Calculated properties

1. SnVF4 (Cmmm): r2SCAN+U magnetic ordering (Curie) temperature 9.2 K, molecular-field ordering temperature 21 K, ΘCW 21 K, spin-wave bandwidth 6.9 meV, spin wave stiffness D 5.7 meV Å², micromagnetic exchange constant 0.07 pJ/m
2. ScVZn₄ (F-43m): r²SCAN enthalpy of formation -0.30 eV/atom
3. SrMn₂F₆ (C2/m): r2SCAN+U second-order elastic constant C11 81.2 GPa, second-order elastic constant C12 35.0 GPa, second-order elastic constant C13 43.8 GPa, second-order elastic constant C22 105 GPa, second-order elastic constant C23 23.4 GPa, second-order elastic constant C33 75.9 GPa
4. Ho4NiGa12 (Im-3m): r²SCAN reflectance (λ = 450 nm) 65 %, reflectance (λ = 550 nm) 66 %, reflectance (λ = 633 nm) 64 %, reflectance (λ = 650 nm) 64 %
5. Sc₃Ir₂Zn (P4/mmm): r²SCAN imaginary part of the interband dielectric function at 0.5 eV 50, imaginary part of the interband dielectric function at 0.75 eV 44, imaginary part of the interband dielectric function at 1 eV 48, imaginary part of the interband dielectric function at 1.25 eV 37, imaginary part of the interband dielectric function at 1.5 eV 26, imaginary part of the interband dielectric function at 2 eV 14
6. Pd3Cd (I4/mmm): r²SCAN shortest Pd–Cd bond length 2.82 angstrom, smallest palladium–palladium separation d_min 2.82 angstrom
7. SrHfF₆ (P2₁/c): HSE theoretical band gap 9.48 eV
8. Cm₅Tc₂O₁₂ (C2/m): r²SCAN volume per atom 14.1 Å³ per atom
9. TiNbVAl (F-43m): r2SCAN+SOC spin magnetization 0.18 T
10. C13H14O5 (P21): r2SCAN+rVV10 average electron effective mass 7.40 mₑ
11. Fe₂CoSi (P4mm): r²SCAN CIE L* 79, CIE 1976 a* coordinate 1, color parameter b* 1, CIELAB chroma C* 1
12. Ba2MnZrO6 (Fm-3m): r2SCAN+U shifted to the HSE06 gap direct absorption onset at α = 10 μm⁻¹ 3.79 eV, direct contribution to the absorption coefficient at 589 nm 0.00 per μm, η_max of an ideal 0.5 μm thick solar cell (direct transitions only) 0.6 %
13. LaMgIn₂ (Cmcm): r²SCAN absorption cross section per particle volume (C_abs/V) for a small sphere immersed in water, 400 to 700 nm 14 μm²/μm³, absorption cross section per particle volume (C_abs/V) for a small sphere immersed in water, 700 to 1350 nm 4.5 μm²/μm³
14. ordered Mg₀.₂₅Zn₀.₇₅Zr (P4/mmm): r²SCAN Zr 4d electron count per atom (filled states) 3.5, normalized first moment of the occupied Zr 4d projected density of states about EF -1.55 eV, Zn 3d electron count per atom (filled states) 9.9, normalized first moment of the occupied Zn 3d projected density of states about EF -7.15 eV
15. C12H12CoN4O4 (C2/c): r2SCAN+rVV10 compression modulus 17 GPa
16. Sc₆IrSn₂ (P-62m): r²SCAN imaginary part of the interband dielectric function at 0.5 eV 51, imaginary part of the interband dielectric function at 0.75 eV 36, imaginary part of the interband dielectric function at 1 eV 30, imaginary part of the interband dielectric function at 1.25 eV 22, imaginary part of the interband dielectric function at 1.5 eV 16, imaginary part of the interband dielectric function at 2 eV 11